Computed values

Calculations on wurtzite AlN co-doped with Zn (8.33% of cation sites) and Ti (8.33% of cation sites) ((0001) layer biaxially strained by 0%, one Al$_{40}$Zn$_{4}$Ti$_{4}$N$_{48}$ quasirandom cell, no configurational averaging) with r2SCAN+rVV10 yield a mean Bader charge of Ti of 2.04 e.